Compound	Symmetry	Theory	Remark	Result
intermetallic PdCo2	P-3m1	PBE	-	density of states N(E) averaged over approximately EF ± 0.2 eV 0.900 states/eV per atom; mean Fermi speed 3.633 10⁵ m/s; spin polarisation near the Fermi level -62.63 %; highest spin moment of any atom 1.803 μB
intermetallic GaAl	Pm	PW91	doubtful	density of states N(E) averaged over approximately EF ± 0.4 eV 0.328 states/eV per atom